First-principles data

gas-phase electron-impact dissociative ionization e + LaCl₃(AsH₃) → LaCl₃⁺ + AsH₃ + 2e
functional: B2GP-PLYP-D3(BJ)//ωB97X-D3(BJ)
remark: not checked against measurements
thermochemical threshold at 0 K: 10.86 eV

WCl₂Br⁻ formation by electron attachment to gas-phase WCl₂Br₂ with loss of a neutral bromine atom
functional: r2SCAN-D4//ωB97X-D3(BJ)
remark: not checked against measurements
thermochemical threshold at 0 K: 1.64 eV

gas-phase dissociative ionization e⁻ + HfMeF → HfMe + F⁺ + 2 e⁻
functional: PBE0-D3(BJ)//ωB97X-D3(BJ)
remark: not checked against measurements; the spin-orbit correction may lower a closed shell slightly too much
thermochemical threshold at 0 K: 24.11 eV

gas-phase dissociative electron attachment e⁻ + InMe2(dmae) → InMe2⁻ + dmae, dmae: 2-dimethylaminoethoxo
functional: ωB97M-V//ωB97X-D3(BJ)
remark: not checked against measurements
thermochemical threshold at 0 K: 2.85 eV

the gas-phase dissociative electron attachment e⁻ + InH3(OH2) → InH3⁻ + H2O
functional: ωB97M-V//ωB97X-D3(BJ)
remark: not checked against measurements
thermochemical threshold at 0 K: -0.08 eV

the gas-phase dissociative ionization e⁻ + HOCO → CO2⁺ + H + 2 e⁻, parent molecule: hydroxyformyl radical
functional: CCSD(T)//ωB97X-D3(BJ)
remark: not checked against measurements
thermochemical threshold at 0 K: 13.68 eV

gas-phase dissociative ionization e⁻ + AlHEt2 → AlHEt⁺ + C2H5 + 2 e⁻
functional: B2GP-PLYP-D3(BJ)//ωB97X-D3(BJ)
remark: not checked against measurements
thermochemical threshold at 0 K: 9.64 eV

H⁻ production by DEA to gas-phase TiH₃Cl with TiH₂Cl as the neutral fragment
functional: B2GP-PLYP-D3(BJ)//ωB97X-D3(BJ)
remark: not checked against measurements
thermochemical threshold at 0 K: 1.74 eV

F⁻ production by DEA to gas-phase SiHF₂Br with SiHFBr as the neutral fragment
functional: B2GP-PLYP-D3(BJ)//ωB97X-D3(BJ)
remark: not checked against measurements
thermochemical threshold at 0 K: 3.34 eV

the gas-phase dissociative ionization e⁻ + AlMe(NMe2) → AlMe⁺ + NMe2 + 2 e⁻
functional: r2SCAN-D4//ωB97X-D3(BJ)
remark: not checked against measurements
thermochemical threshold at 0 K: 10.05 eV

the gas-phase ion-pair formation e⁻ + Ir(Me-amd)(cod) → Ir(Me-amd)⁻ (rearranged) + cod⁺ + e⁻, Me-amd: N,N'-dimethylacetamidinato, cod: 1,5-cyclooctadiene
functional: r2SCAN-D4//ωB97X-D3(BJ)
remark: not checked against measurements; includes a large, rough spin-orbit shift
thermochemical threshold at 0 K: 12.54 eV

the gas-phase dissociative ionization e⁻ + Hdmamp → (CH3)2NCH2C(CH3)2⁺ (rearranged) + OH + 2 e⁻, parent molecule: 1-dimethylamino-2-methyl-2-propanol
functional: B2GP-PLYP-D3(BJ)//ωB97X-D3(BJ)
remark: this method's mean absolute error is over its lab check's limit
thermochemical threshold at 0 K: 9.37 eV

dissociative attachment (e + NiBr → Ni⁻ + Br, gas phase)
functional: r2SCAN-D4//ωB97X-D3(BJ)
remark: not checked against measurements; includes a large, rough spin-orbit shift
thermochemical threshold at 0 K: 2.36 eV

gas-phase dissociative electron attachment e⁻ + GaMe(OSiMe3) → Ga(OSiMe3) + CH3⁻
functional: r2SCAN-D4//ωB97X-D3(BJ)
remark: not checked against measurements
thermochemical threshold at 0 K: 0.93 eV

the gas-phase dissociative ionization e⁻ + RhS2 → RhS + S⁺ + 2 e⁻
functional: ωB97M-V//ωB97X-D3(BJ)
remark: not checked against measurements; a ground state's spin is unsure; a species has a lower, rearranged form
thermochemical threshold at 0 K: 13.25 eV

the gas-phase ion-pair formation e⁻ + TiF(NH2) → Ti(NH2)⁺ + F⁻ + e⁻
functional: CCSD(T)//ωB97X-D3(BJ)
remark: not checked against measurements
thermochemical threshold at 0 K: 9.58 eV

the gas-phase dissociative ionization e⁻ + YCl2(NEtMe) → YCl2⁺ + NEtMe + 2 e⁻
functional: PBE0-D3(BJ)//ωB97X-D3(BJ)
remark: not checked against measurements
thermochemical threshold at 0 K: 10.23 eV

dissociative electron attachment to gas-phase As₂H₄ yielding AsH₂⁻ + AsH₂, parent molecule: diarsane
functional: ωB97M-V//ωB97X-D3(BJ)
remark: not checked against measurements
thermochemical threshold at 0 K: 0.78 eV

gas-phase dissociative ionization e⁻ + c-C4F8O → C4F7O (SMILES F[C]1OC(F)(F)C(F)(F)C1(F)F) + F⁺ + 2 e⁻, parent molecule: octafluorotetrahydrofuran
functional: r2SCAN-D4//ωB97X-D3(BJ)
thermochemical threshold at 0 K: 22.57 eV

dissociative electron ionisation of an isolated BH(PH₃) molecule into B(PH₃)⁺, atomic hydrogen and 2 outgoing electrons
functional: CCSD(T)//ωB97X-D3(BJ)
remark: not checked against measurements
thermochemical threshold at 0 K: 10.49 eV

the gas-phase dissociative ionization e⁻ + Mo(CO)6 → Mo(CO)5⁺ + CO + 2 e⁻
functional: r2SCAN-D4//ωB97X-D3(BJ)
remark: not checked against measurements
thermochemical threshold at 0 K: 10.24 eV

gas-phase dissociative electron attachment e⁻ + Si(tBu)F2 → Si(tBu)F + F⁻
functional: r2SCAN-D4//ωB97X-D3(BJ)
remark: not checked against measurements
thermochemical threshold at 0 K: 2.23 eV

the gas-phase dissociative ionization e⁻ + TiOBr → TiBr + O⁺ + 2 e⁻
functional: r2SCAN-D4//ωB97X-D3(BJ)
remark: not checked against measurements
thermochemical threshold at 0 K: 20.77 eV

the gas-phase dissociative ionization e⁻ + RuF3(NH2) → RuF3 + NH2⁺ + 2 e⁻
functional: B2GP-PLYP-D3(BJ)//ωB97X-D3(BJ)
remark: not checked against measurements; a ground state's spin is unsure
thermochemical threshold at 0 K: 13.48 eV

gas-phase dissociative electron attachment e⁻ + SiCp → Si + Cp⁻
functional: B2GP-PLYP-D3(BJ)//ωB97X-D3(BJ)
remark: not checked against measurements
thermochemical threshold at 0 K: 1.22 eV

RhF⁻ formation by electron attachment to gas-phase RhOF with loss of a neutral oxygen atom
functional: ωB97M-V//ωB97X-D3(BJ)
remark: not checked against measurements; a ground state's spin is unsure
thermochemical threshold at 0 K: 2.85 eV

the gas-phase dissociative ionization e⁻ + SiCl2(OiPr) → SiCl2 + OiPr⁺ (rearranged) + 2 e⁻
functional: ωB97M-V//ωB97X-D3(BJ)
remark: not checked against measurements
thermochemical threshold at 0 K: 8.51 eV

the gas-phase dissociative ionization e⁻ + Zr(NMe2)(OH)3 → Zr(NMe2)(OH)2 + OH⁺ + 2 e⁻
functional: r2SCAN-D4//ωB97X-D3(BJ)
remark: not checked against measurements
thermochemical threshold at 0 K: 18.17 eV

the gas-phase dissociative ionization e⁻ + TaF4(SMe) → TaF4 + SMe⁺ + 2 e⁻
functional: PBE0-D3(BJ)//ωB97X-D3(BJ)
remark: not checked against measurements
thermochemical threshold at 0 K: 12.34 eV

gas-phase dissociative ionization e⁻ + RhCp(CO)(OH2) → RhCp(OH2) + CO⁺ + 2 e⁻
functional: PBE0-D3(BJ)//ωB97X-D3(BJ)
remark: not checked against measurements
thermochemical threshold at 0 K: 16.19 eV

the gas-phase dissociative electron attachment e⁻ + SiMe2Ph → SiMePh + CH3⁻
functional: ωB97M-V//ωB97X-D3(BJ)
remark: not checked against measurements
thermochemical threshold at 0 K: 2.50 eV

gas-phase dissociative ionization e⁻ + tBuOH → tBu + OH⁺ + 2 e⁻, parent molecule: tert-butanol
functional: B2GP-PLYP-D3(BJ)//ωB97X-D3(BJ)
remark: this method's mean absolute error is over its lab check's limit
thermochemical threshold at 0 K: 16.87 eV